DFT results

HSE06 predicts that C_Si-H_i in Si (remark: shallow levels aren't counted) has a highest thermodynamically stable charge state of 1 e and a lowest stable charge state of -1 e.
HSE06 predicts that La_Zr-Ti_Zr in monoclinic O2Zr [P21/c] (remark: the host may rearrange around La_Zr–Ti_Zr(+2); shallow levels aren't counted) has a highest thermodynamically stable charge state of 2 e.
HSE06 predicts that C_O-Zr_Al in sapphire (Al2O3) (remark: C_O–Zr_Al(+7) has rearranged away from the named sites; C_O–Zr_Al(+7) may not be converged; the host may rearrange around C_O–Zr_Al(+7); shallow levels aren't counted) has a highest thermodynamically stable charge state of 7 e.
HSE06 gives C_O-Fe_Ga in beta-Ga2O3 (remark: the host may rearrange around C_O–Fe_Ga(+6); C_O–Fe_Ga(+6) may not be converged; shallow levels aren't counted) a highest thermodynamically stable charge state of 6 e.
HSE06 predicts that Ag_Cd-Vac_Cd in CdTe (cadmium telluride) (remark: Ag_Cd–v_Cd can rearrange into a lower defect; shallow levels aren't counted) has a highest thermodynamically stable charge state of 0 e.
HSE06 gives B_Al-Hf_Al in AlN (aluminum nitride) (remark: shallow levels aren't counted) a highest thermodynamically stable charge state of 2 e and a lowest stable charge state of -1 e.
HSE06 gives the point defect N_O in MgO (magnesium oxide) (remark: N_O(+4) may not be converged; shallow levels aren't counted) a highest thermodynamically stable charge state of 4 e.
HSE06 gives Sn_Hf-Vac_O in monoclinic HfO2 (remark: shallow levels aren't counted) a highest thermodynamically stable charge state of 2 e and a lowest stable charge state of -2 e.
HSE06 predicts that Hf_In-Vac_O in bixbyite In2O3 (remark: shallow levels aren't counted) has a highest thermodynamically stable charge state of 3 e and a lowest stable charge state of 1 e.
HSE06 gives a vacancy of O next to a vacancy of Sc in cubic Sc2O3 [Ia-3] (remark: the host may rearrange around v_O–v_Sc(+2); shallow levels aren't counted) a highest thermodynamically stable charge state of 2 e.
HSE06 gives Se on As's site next to Si on Ga's site in zinc-blende GaAs [F-43m] (remark: shallow levels aren't counted) a highest thermodynamically stable charge state of 2 e and a lowest stable charge state of 0 e.
HSE06 gives Cd_Ga-Ga_i in GaN (gallium nitride) (remark: shallow levels aren't counted) a highest thermodynamically stable charge state of 2 e and a lowest stable charge state of 0 e.